Computed values

| Formula | Symmetry | System | Functional | Remark | Result |
|---|---|---|---|---|---|
| hydroxylated (001) surface of anatase TiO$_2$ with 4.7 terminal OH groups per nm² | - | N atom (bonded to H, C and N; donating an H bond to O) of intact adsorbed 1,2,4-triazole, 0.78 nm⁻² coverage | HSE06 ΔSCF on r2SCAN+rVV10 geometries | the real surface's full reconstruction is left out | N 1s binding energy (referenced to the vacuum level of the adsorbate-free surface, calibrated to one measured line) 406.98 eV |
| short-circuited metal-insulator-metal stack (metal: W(110), insulator: wurtzite Al$_{0.67}$Sc$_{0.33}$N(0001)) | - | 8 cation planes thick, ordered alloy with zigzag chains of the rarer cation, bcc W strained to fit the film, abrupt single-domain model, with 1 N added for each outermost cation at its top interface, polarized toward the top interface | RPBE on r2SCAN+rVV10 geometries | the same calculation in HSE06 missed its lab check | electron SBH at the interface on the tail side of the polarization vector 0.88 eV; electron barrier Φ$_e$ at the interface with positive bound polarization charge 1.72 eV; hole injection barrier at the electrode from which the polarization points away 2.17 eV; depth of the valence-band maximum below the electrode Fermi level (P toward the interface) 1.32 eV |
| a-In–Ga–Zn–O with cation ratio In:Ga:Zn = 2:1:3 | - | Zn atom (bonded to 4 O; 3.73 Å from the defect) (the higher in coupling of 2 such) at interstitial H (charge -1; as H on metal; nearest metals Ga at 1.6 Å, In at 1.9 Å, Zn at 2.7 Å, Zn at 3.0 Å and Ga at 3.2 Å) | HSE06 on r2SCAN geometries | such values missed their lab check; a learned potential made the glass; usually not the lowest form at this charge | ⁶⁷Zn C_Q 24.2 MHz |
| rhombohedral yttrium oxyfluoride | #166 | interstitial Au atom (Au$_{\mathrm{i}}$), under the most favourable growth conditions for the dopant, Δμ_Au = 0 eV relative to the elemental phase | r2SCAN with HSE06 band edges | a lower state may be missing; not checked against measurements | defect formation energy at the valence band maximum (q = +2) 1.11 eV; defect formation energy at the valence band maximum (q = +1) 2.12 eV; defect formation energy at the valence band maximum (q = 0) 6.70 eV; defect formation enthalpy with the Fermi energy at midgap 5.44 eV |
| Al$_3$Ni$_2$ | #164 | vacancy-mediated Cd diffusion, from substitutional Cd on the Ni sublattice plus an Ni vacancy, the most stable pair having Cd on an Al site | optB86b-vdW on r2SCAN geometries | the same calculation in r2SCAN missed its lab check; an upper bound | Q at fixed vacancy concentration 2.06 eV |
| gallium nitride (GaN) | - | diffusion of interstitial Fe, path: the lowest for long-range travel within one plane, charge +1 | GGA-PBEsol | a rival form or path lies close; not checked against measurements | volume of migration, defined as +∂E$_m$/∂p 2.2 Å³ |
| cubic Y2O3 | Ia-3 | Si on Y's site, on the Y site with 6 O neighbours at a mean 2.28 Å, net spin 1 μB at charge +2 and 0 μB at charge +1 | r²SCAN | such values missed their lab check | effective harmonic phonon energy of the q = +2 potential energy curve in the +2/+1 configuration coordinate diagram 28 meV; Franck–Condon relaxation energy in charge state +1 after a vertical transition from charge state +2 1.08 eV; Huang–Rhys factor in charge state +1, starting from the geometry of charge state +2 27; effective harmonic phonon energy of the q = +1 potential energy curve in the +2/+1 configuration coordinate diagram 35 meV; 0 K emission peak width (FWHM) for capture of a CBM electron by the +2 charge state 0.54 eV |
| dissociation of adsorbed (CH3)2NNH2 into adsorbed CH3N(CH2)NH2 and H on O-precovered Mo(110) (10.7 O atoms per nm²) | - | 1.12 nm² surface supercell | optB88-vdW//rev-vdW-DF2 | the same calculation in rev-vdW-DF2 missed its lab check on clean surfaces' barriers; the layer rearranges into a higher form than its reference, and a lower one may exist; the layer has a lower arrangement that the search missed; the barrier may be too high, as the path starts above the reactants' lowest state | barrier height from the adsorbed reactant to the transition state 1.67 eV |
| amorphous In-Ga-Zn oxide (In:Ga:Zn = 3:2:1) | - | O atom (bonded to 2 In and 2 Ga; 3.08 Å from the defect) at an O vacancy holding one H (charge +1; as H on metal; the missing O was bonded to 1 In, 1 Ga and 1 Zn; nearest metals Ga at 1.8 Å, Zn at 1.9 Å, In at 2.3 Å, Ga at 3.2 Å and Ga at 3.5 Å) | LAK on r2SCAN geometries | such values missed their lab check; a learned potential made the glass | ¹⁷O quadrupole coupling constant (C_Q) 2.39 MHz |
| gas-phase dissociative electron attachment e⁻ + La(NMe2)2(OH) → La(NMe2)2 + OH⁻ | - | - | PBE0-D3(BJ)//ωB97X-D3(BJ) | not checked against measurements | thermodynamic threshold (T = 0 K) 3.41 eV |
| aluminum nitride (AlN) | - | Li–B defect pair (Li$_{\mathrm{Al}}$–B$_{\mathrm{Al}}$), charge 0, spin 1, about C1 symmetry, nucleus: Al with 4 N at 1.87 to 1.96 Å, 1.96 Å from the atom with the most spin | DD-PBE0 on HSE06 geometries | the isotropic part lacks core polarization | isotropic hyperfine parameter a for ²⁷Al -12.4 MHz; axial part b of the aluminum-27 hyperfine interaction (A∥ = A$_{iso}$ + 2b) 0.42 MHz |
| m-zirconia | - | Ta–Sc defect pair (Ta$_{\mathrm{Zr}}$–Sc$_{\mathrm{Zr}}$), charge -1, spin 1/2, about C1 symmetry, nucleus: Zr with 7 O at 2.05 to 2.28 Å, 3.45 Å from the atom with the most spin | HSE | hardly checked against measurements for such a metal; the isotropic part lacks core polarization | b(⁹¹Zr) (axial hf coupling, A∥ = a + 2b) 0.57 MHz |
| bare InP(110) surface | - | surface In atom (bonded to 3 P, and to N of the adsorbate; 0.4 Å below the adsorbate-free surface's top heavy atom) beside the adsorbed product of the step Ti(NMe2)4 → Ti(NMe2)3* + NMe2*, 0.68 nm⁻² coverage | HSE06 ΔSCF on r2SCAN+rVV10 geometries | its lab check passed, but had no case like this; its calibration, in a metal, may not carry over; the product may have lower forms | In 3d5/2 binding energy (referenced to the vacuum level of the adsorbate-free surface, calibrated to one measured line) 449.17 eV |
| amorphous Ga2O3 | - | O atom (bonded to 3 Ga; 3.52 Å from the defect) at interstitial H (charge -1; as a hydroxyl; nearest metals Ga at 2.4 Å, Ga at 2.4 Å, Ga at 2.6 Å, Ga at 2.6 Å and Ga at 2.6 Å) | r²SCAN | such values missed their lab check; a learned potential made the glass; metals trap two of the electrons; includes a lasting rearrangement of the glass | ¹⁷O quadrupole coupling constant (C_Q) 6.74 MHz; asymmetry parameter of the nuclear quadrupole interaction 0.27 |
| Si in place of Al paired with C in place of N at the 180° domain wall on (11-20) in wurtzite AlN | - | the armchair inversion boundary, charge 0, defect at (0.333, 0.667, 0) and (0.333, 0.667, -0.5) of the non-polar parent's cell, one defect per 107 Å² of wall | LDA on r2SCAN+rVV10 geometries | not checked against measurements | E$_{bind}$ (defect–wall, positive when attractive) 0.041 eV; absolute difference in defect energy between the two domains 0.715 eV |
| single tin adatom on the (111) surface of TiN with a full monolayer of oxygen where the next nitrogen layer would be | - | unreacted on the surface | r2SCAN+rVV10 | this method missed its lab check; an idealized termination | E$_{bind}$ vs. free atom (> 0 if bound) 2.98 eV |
| the gas-phase ion-pair formation e⁻ + AlCl2(hmds) → AlCl(hmds)⁺ (rearranged) + Cl⁻ + e⁻ | - | hmds: bis(trimethylsilyl)amido | ωB97M-V//ωB97X-D3(BJ) | not checked against measurements | thermodynamic threshold (T = 0 K) 7.46 eV |
| Si$_3$H$_8$(ads) → SiH$_3$SiH$_2$(ads) + SiH$_3$(ads) on mixed-terminated (Si/Ti) Ti$_5$Si$_3$(0001) | - | - | rev-vdW-DF2 | this method missed its lab check; the program warned about an electronic state; it probably has a faster way to split; no saddle, as the path falls straight to the products; the top lies below the separated reactants or products | energy barrier of the proposed pathway from the adsorbed reactant -0.08 eV; maximum energy along the proposed reaction path, relative to the gas-phase reactant -2.72 eV |
| hydrogen adatom on Si-terminated WSi$_2$(112) (tetragonal) bearing 6.4 preadsorbed CH groups per square nanometre | - | slab cell with a surface area of 1.24 nm² | optB88-vdW//rev-vdW-DF2 | the same calculation in rev-vdW-DF2 missed its lab check on clean surfaces; the surface itself rearranges | E$_f$ [reference species: H$_2$(g)] -0.44 eV; adsorption energy relative to that on the clean surface (positive = destabilized) 0.14 eV |
| MoSi2 | I4/mmm | Co migration by the vacancy mechanism, on Mo's site, paired with a vacancy of Mo, rich limits set by the pure elements or spontaneous vacancies, ignoring other compounds | RPBE on r2SCAN geometries | the same calculation in r2SCAN missed its lab check; may not be converged with the cell's size; an upper bound; a lower path may be missing; diffusion in real samples may be far faster | activation energy for diffusion including vacancy formation in the molybdenum-rich limit 9.12 eV; activation energy for diffusion including vacancy formation in the silicon-rich limit 7.74 eV |
| amorphous Ga-Zn-O with Ga:Zn = 1:5 | - | H atom (neighbours Zn at 1.69 Å (which has 3 O), Zn at 2.02 Å (4 O); nearest O at 2.61 and 2.69 Å) at interstitial H (charge -1; as H on metal; nearest metals Zn at 1.7 Å, Zn at 2.0 Å, Zn at 2.4 Å, Zn at 2.5 Å and Zn at 2.9 Å) | LAK on r2SCAN geometries | such values missed their lab check, which had only other elements; a learned potential made the glass; usually not the lowest form at this charge | ²H quadrupolar coupling constant (C_Q) 0.040 MHz; asymmetry parameter of the nuclear quadrupole interaction 0.12 |
| zinc-blende boron nitride | - | Co at the B position (Co$_{\mathrm{B}}$), charge 0, spin 1, about Cs symmetry, nucleus: N with 3 B at 1.51 to 1.55 Å and 1 Co at 1.77 Å, 1.77 Å from the atom with the most spin | r2SCAN on HSE06 geometries | in a test radical the isotropic part was over 25% off the all-electron value | ¹⁴N isotropic hyperfine coupling constant 2.25 MHz; axial part b of the ¹⁴N hyperfine interaction (A∥ = a$_{iso}$ + 2b) -1.47 MHz |
| gas-phase abstraction W((CH3)3CN)2(N(CH3)2)2 + H → W(CH3C(CH2)(CH3)N)((CH3)3CN)(N(CH3)2)2 + H2 | - | - | ωB97X-D3(BJ) | - | change in entropy from reactants to products at 298 K and 1 bar 33.3 J/(mol K); reaction zero-point energy change ΔE$_{ZPE}$ -12.4 kJ mol⁻¹ |
| monoclinic HfO2 | P21/c | Nb on Hf's site next to Sc on Hf's site, in its lowest form at each charge | HSEsol | the supercell may bias an open shell's anisotropy; not checked against measurements | strain derivative of the defect formation energy, dE_f/dε, for biaxial tension in the (001) plane, q = +1, E$_F$ at the VBM 70 meV/%; strain derivative of the defect formation energy under uniaxial tension along [100], charge state +1, Fermi level at the VBM 28 meV/% |